First-principles data

Compound & Symmetry & Case & Theory & Remark & Result \\
\hline
As$_{2}$HfTi$_{2}$Zr & I4mm & (100) facet, 7.5 Å thick layer & PET-OMAD-S (machine-learned potential) & - & specific surface energy 1.94 J m-2 \\
MgO$_{6}$Ta$_{2}$ & P4$_{2}$/mnm & tellurium replacing magnesium ($\mathrm{Te_{Mg}}$), 1 out of 4 & DFT (PBEsol) & doubtful: the moment doesn't fit the electron count, so bands are partly filled on this k-mesh & total spin moment per cell 1.556 μ_B; highest spin magnetic moment among all atomic sites 0.241 μ_B \\
CaSeSr$_{5}$Te$_{5}$ & Cm & - & DFT (PBEsol) & - & E$_{form}$ -1.76 eV atom⁻¹ \\
In5GaP3As3 & Cm & - & DFT (r2SCAN) & - & cell parameter a 13.92 angstrom; b-axis length 4.194 angstrom; lattice parameter c 11.87 angstrom \\
FeO$_{6}$Sc$_{2}$V & P2$_{1}$/c & - & MACE-MPA-0 (machine-learned potential) & - & modulus of rigidity (Hill average) 60.82 GPa; isotropic Young's modulus in the Voigt–Reuss–Hill (VRH) scheme 161.1 GPa; largest normal-mode wavenumber at the simulation cell's Brillouin-zone center 525.9 cm-1; excess enthalpy over a mechanical mixture of Pnma ScVO$_{3}$ and Pnma ScFeO$_{3}$ -13.89 meV/atom; VRH Poisson's ratio 0.325; longitudinal wave speed c$_{L}$ in a polycrystal 7.210 km s⁻¹ \\
Al$_{4}$CuTi$_{2}$ & R3m & (11$\bar{2}$0) facet, 4.2 Å thick layer & DFT (PBEsol) & - & calculated bandgap energy 0.00 eV \\
In$_{6}$PtSr$_{2}$ & P$\bar{3}$m1 & - & r2SCAN+SOC & doubtful & DOS within ~0.2 eV of E$_{F}$ 0.553 states/eV per atom \\
As$_{4}$La$_{2}$Pt$_{3}$Ru & P$\bar{4}$m2 & neutral platinum vacancy ($\mathrm{V_{Pt}}$) (5-fold site), 30-atom host supercell & DFT (r2SCAN) & - & average outward movement of the atoms coordinating the defect site -0.108 angstrom; maximum displacement of a host atom from its unrelaxed position 0.123 angstrom \\